DFT results

compound; symmetry; method; shear modulus [GPa]; Young's modulus [GPa]
HfAu; No. 129; PBEsol; 69; 180